DFT results

Crystal, Symmetry, System, Functional, Remark, Result
In3AsS3 (010), #8, slab thickness = 6.1 Å, DFT (LDA), -, VBM depth below vacuum 5.66 eV
NiP2, Pnnm, "Pt substituting for Ni, 1 in 8", DFT-HSE06, -, density of electronic states g(E) within roughly 0.4 eV on either side of the Fermi level 0.127 states/eV per atom
barium iron oxide (BaFeO3), #221, "Y at the Ba position, 1 out of 7", DFT-r2SCAN, doubtful: it includes the strain energy of another functional's geometry, substitution energy -2.59 eV
titanium cobalt selenide (Ti6CoSe2), #189, -, vdW-DF3-opt2, -, volume 15.3 A^3/atom
Nb2Pt3, Immm, "(001) surface, 7.1 Å film", PBEsol+DMFT, -, highest long-lived on-site d-electron moment in the paramagnetic (PM) phase 0.241 Bohr magnetons; max. instantaneous d moment 1.742 Bohr magnetons; quasiparticle mass renormalization 1.117
intermetallic YCu3Al2, #63, -, vdW-DF3-opt1, -, density of electronic states g(E) within roughly 0.4 eV on either side of the Fermi level 0.427 states/eV per atom
intermetallic U2Ir2Sn (100), #127, slab thickness = 3.8 Å, DFT-PBEsol, -, work function Φ 3.52 eV
ordered Mg2.5Zn0.5N2, #59, "C at the N position (6-fold site), 1 out of 16", DFT-r2SCAN, -, unit-cell parameter a 6.775 Å; cell length b 7.030 Å; cell length c 5.152 Å; average distance from the dopant site to its 6 nearest neighbors 2.210 Å; atomic volume change ΔΩ/Ω0 1.059 %
ordered In0.25Ga0.75P0.25As0.75, #25, "neutral P vacancy, supercell size: 32 atoms", DFT-PBEsol, "doubtful: the moment doesn't fit the electron count, so bands are partly filled on this k-mesh", total magnetic moment per cell 0.549 Bohr magnetons; largest local spin magnetic moment μ_spin 0.050 Bohr magnetons
L12 Rh3Ta, -, "Cu at the Ta position, 1 out of 8", DFT-r2SCAN, -, substitution energy 3.07 eV
Ti3VAl2N2, P3m1, "(11-20) surface, 7.3 Å film", DFT (LDA), doubtful: it includes the strain energy of another functional's geometry, surface energy γ 2.63 J m⁻²
CoAgCu2, R3m, -, DFT-PBEsol, -, enthalpy of formation 0.23 eV/atom
Y2Be2SiO7, #113, "neutral native Y interstitial, supercell size: 48 atoms", DFT-HSE06, -, computed widest band gap in the vicinity of the Fermi level 4.513 eV; computed HOMO-LUMO energy gap ΔEHL 0.890 eV; total magnetic moment per cell 1 Bohr magnetons; largest local spin magnetic moment μ_spin 0.250 Bohr magnetons
ordered Cu2ZnSn0.5Ge0.5Se4, #38, -, LAK, doubtful: the gap is so narrow that the bands may be inverted, hole conductivity effective mass (directional harmonic mean) 0.169 mₑ
intermetallic Eu2Ir3Pt, #166, -, DFT-PBEsol, -, volume 18.1 A^3/atom
Pb8S4Se3Te, P-1, "neutral Se-on-S antisite (site 2 of 2), 32-atom cell, from the pure elements", DFT-HSE06, -, E_f -0.06 eV
zirconium oxide (Zr3O), #182, "Mo at the Zr position, 1 out of 18", DFT-HSE06, -, density of electronic states g(E) within roughly 0.4 eV on either side of the Fermi level 0.465 states/eV per atom
Sc3Mo4, I4/mmm, "(100) surface, 4.8 Å film", DFT-HSE06, -, work function Φ 3.40 eV
rubidium gadolinium oxide (RbGdO2), #166, -, DFT-HSE06, -, total magnetic moment per atom 1.75 μB per atom
intermetallic Ti2Ta, #11, "Nb at the Ti position (site 1 of 8), 1 out of 32", DFT-r2SCAN, -, density of electronic states g(E) within roughly 0.4 eV on either side of the Fermi level 1.324 states/eV per atom
yttrium zirconium nitride (YZrN2), #123, -, DFT (LDA), -, density of electronic states g(E) within roughly 0.4 eV on either side of the Fermi level 0.241 states/eV per atom
yttrium molybdenum carbide (Y3MoC3), #63, -, HSE12s, -, density of electronic states g(E) within roughly 0.4 eV on either side of the Fermi level 0.374 states/eV per atom
sodium platinum oxide (NaPt3O4), #223, "N at the O position, 1 out of 16", MACE-MPA-0 (machine-learned potential), -, substitution energy 2.06 eV
intermetallic Mg4Rh2AuCu, #166, "neutral Mg vacancy (14-fold site), supercell size: 32 atoms", DFT-r2SCAN, -, density of electronic states g(E) within roughly 0.4 eV on either side of the Fermi level 0.349 states/eV per atom
lanthanum yttrium arsenide (LaY3As4), #65, "neutral Y on the La site, pure-element reservoirs, 32-atom supercell", DFT-r2SCAN, -, E_f -0.06 eV
YbAu2Si2, I4/mmm, "(100) surface, 10.6 Å film", HSE03, -, computed band gap Eg 0.00 eV
Th2N2S (11-20), #164, slab thickness = 15.9 Å, HISS+SOC, -, computed minimum direct band gap 2.665 eV
MgYAg6, C2/m, -, DFT-PBEsol, -, density of electronic states g(E) within roughly 0.4 eV on either side of the Fermi level 0.387 states/eV per atom
intermetallic V3Mo2Pd (101), #123, slab thickness = 8.7 Å, DFT-PBEsol, -, work function Φ 3.74 eV
scandium indium tin carbide (Sc4InSnC2), #187, "(11-20)-oriented surface, slab thickness = 6.6 Å", SevenNet-0 (machine-learned potential), -, surface energy γ 1.15 J m⁻²
intermetallic LaAu2In2 (100), #139, slab thickness = 4.4 Å, SOGGA, doubtful: it includes the strain energy of another functional's geometry, surface energy γ 1.08 J m⁻²
Pb3SnSe4, C2/m, "(010) surface, 4.3 Å film", DFT-r2SCAN, -, computed band gap Eg 1.65 eV